Computed values

Q: What does SevenNet-l3i5 (machine-learned potential) give for Hf$_2$GeN in P6$_3$/mmc, hexagonal (remark: without LO-TO splitting)?
A: The top zone-centre optical mode is 412 cm⁻¹.

Q: What does LDA give for A15 niobium stannide in Pm$\bar{3}$n, cubic?
A: The N(E) within ~0.2 eV of E$_F$ is 1.458 states/eV per atom.

Task: estimate the WC result for NiPt$_5$Fe$_2$ in I4/mmm, tetragonal.
Answer: total magnetic moment per atom 1.12 μB/atom

Task: estimate the PET-OMat-S (machine-learned potential) result for TiNiSi$_4$ in R$\bar{3}$m, rhombohedral (remark: without LO-TO splitting).
Answer: top zone-centre optical mode 392 cm⁻¹